{"compound": "amorphous InGaZnO4 (cooled at 3 K/ps)", "system": "O atom (bonded to 1 In, 1 Ga and 2 Zn at 1.85 to 2.42 Å), defect-free, quenched sample 3", "method": "r2SCAN with semicore states", "remark": "such values missed their lab check; a learned potential made the glass; the sign means little, as η is near 1", "¹⁷O NMR quadrupolar coupling parameter C_Q [MHz]": -2.51}
{"compound": "amorphous indium gallium zinc oxide with an atomic ratio of In:Ga:Zn = 2:1:1", "system": "O atom (bonded to 1 In and 3 Zn; 3.08 Å from the defect) at interstitial H (charge +1; as a hydroxyl; nearest metals Zn at 2.4 Å, Ga at 2.5 Å, In at 2.6 Å, In at 2.7 Å and In at 2.7 Å)", "method": "DFT (r2SCAN)", "remark": "such values missed their lab check; a learned potential made the glass", "¹⁷O NMR quadrupolar coupling parameter C_Q [MHz]": -2.80, "electric-field-gradient (EFG) asymmetry η": 0.68}
{"compound": "amorphous indium-zinc oxide (1:1 In:Zn)", "system": "O atom (bonded to 4 In at 2.16 to 2.48 Å), defect-free, quenched sample 2", "method": "HSE06 on r2SCAN geometries", "remark": "such values missed their lab check; a learned potential made the glass", "¹⁷O NMR quadrupolar coupling parameter C_Q [MHz]": 3.17}
{"compound": "amorphous indium gallium zinc oxide with an atomic ratio of In:Ga:Zn = 1:1:4", "system": "O atom (bonded to 2 In and 2 Zn; 2.76 Å from the defect) at an O vacancy (charge +2; the missing O was bonded to 1 In, 1 Ga and 1 Zn; nearest metals In at 2.3 Å, Zn at 2.5 Å, Ga at 2.7 Å, In at 3.4 Å and In at 3.5 Å)", "method": "HSE06 on r2SCAN geometries", "remark": "such values missed their lab check; a learned potential made the glass", "¹⁷O NMR quadrupolar coupling parameter C_Q [MHz]": 3.08}
{"compound": "amorphous indium gallium zinc oxide with an atomic ratio of In:Ga:Zn = 3:2:1", "system": "O atom (bonded to 3 In at 2.06 to 2.11 Å), defect-free, quenched sample 2", "method": "r2SCAN with semicore states", "remark": "such values missed their lab check; a learned potential made the glass", "¹⁷O NMR quadrupolar coupling parameter C_Q [MHz]": 5.02}
{"compound": "amorphous indium-gallium oxide (1:1 In:Ga)", "system": "O atom (bonded to 4 In; 3.26 Å from the defect) at interstitial H (charge +1; as a hydroxyl; nearest metals Ga at 2.4 Å, In at 2.7 Å, Ga at 2.8 Å, In at 2.9 Å and In at 3.1 Å)", "method": "HSE06 on r2SCAN geometries", "remark": "such values missed their lab check; a learned potential made the glass; includes a lasting rearrangement of the glass", "¹⁷O NMR quadrupolar coupling parameter C_Q [MHz]": 1.58}
{"compound": "amorphous indium-zinc oxide (1:3 In:Zn)", "system": "O atom (bonded to 1 In and 3 Zn; 2.78 Å from the defect) at an O vacancy (charge 0; the missing O was bonded to 1 In and 3 Zn; nearest metals Zn at 1.4 Å, Zn at 1.8 Å, In at 2.0 Å, Zn at 2.5 Å and Zn at 3.1 Å)", "method": "DFT (r2SCAN)", "remark": "such values missed their lab check; a learned potential made the glass; the structure isn't a minimum in HSE06", "¹⁷O NMR quadrupolar coupling parameter C_Q [MHz]": 1.91, "electric-field-gradient (EFG) asymmetry η": 0.13}
{"compound": "amorphous gallium-zinc oxide (1:5 Ga:Zn)", "system": "O atom (bonded to 4 Zn; 2.83 Å from the defect) at an O vacancy holding one H (charge -1; as H on metal; the missing O was bonded to 4 Zn; nearest metals Zn at 1.7 Å, Zn at 2.1 Å, Zn at 2.2 Å, Zn at 2.7 Å and Ga at 3.1 Å)", "method": "HSE06 on r2SCAN geometries", "remark": "such values missed their lab check; a learned potential made the glass; it may ionize in a larger cell; metals trap two of the electrons, and in HSE06 such forms are almost never as stable as charge +1", "¹⁷O NMR quadrupolar coupling parameter C_Q [MHz]": 5.07}
{"compound": "amorphous indium gallium zinc oxide with an atomic ratio of In:Ga:Zn = 1:3:2", "system": "O atom (bonded to 2 Ga and 1 Zn; 3.13 Å from the defect) at an O vacancy holding one H (charge -1; as H on metal; the missing O was bonded to 2 In and 1 Ga; nearest metals Ga at 1.8 Å, In at 1.8 Å, In at 2.0 Å, Ga at 3.2 Å and Ga at 3.2 Å)", "method": "DFT (r2SCAN)", "remark": "such values missed their lab check; a learned potential made the glass; it may ionize in a larger cell; metals trap two of the electrons, and in HSE06 such forms are almost never as stable as charge +1", "¹⁷O NMR quadrupolar coupling parameter C_Q [MHz]": 4.82, "electric-field-gradient (EFG) asymmetry η": 0.38}
{"compound": "amorphous indium gallium zinc oxide with an atomic ratio of In:Ga:Zn = 10:1:1", "system": "O atom (bonded to 3 In at 2.09 to 2.14 Å), defect-free, quenched sample 3", "method": "r2SCAN with semicore states", "remark": "such values missed their lab check; a learned potential made the glass", "¹⁷O NMR quadrupolar coupling parameter C_Q [MHz]": 4.82}
{"compound": "amorphous indium gallium zinc oxide with an atomic ratio of In:Ga:Zn = 2:3:1", "system": "O atom (bonded to 3 Ga; 3.70 Å from the defect) at an O vacancy (charge 0; the missing O was bonded to 1 In and 2 Ga; nearest metals In at 1.4 Å, Ga at 2.0 Å, Ga at 2.5 Å, Zn at 3.5 Å and Ga at 3.5 Å)", "method": "LAK on r2SCAN geometries", "remark": "such values missed their lab check; a learned potential made the glass", "¹⁷O NMR quadrupolar coupling parameter C_Q [MHz]": 4.53}
{"compound": "amorphous indium gallium zinc oxide with an atomic ratio of In:Ga:Zn = 5:1:3", "system": "O atom (bonded to 3 In and 1 Zn; 3.23 Å from the defect) at an O vacancy (charge +2; the missing O was bonded to 3 In and 1 Zn; nearest metals Zn at 2.1 Å, In at 2.5 Å, In at 2.8 Å, In at 2.9 Å and Zn at 3.2 Å)", "method": "HSE06 on r2SCAN geometries", "remark": "such values missed their lab check; a learned potential made the glass; includes a lasting rearrangement of the glass", "¹⁷O NMR quadrupolar coupling parameter C_Q [MHz]": -2.68}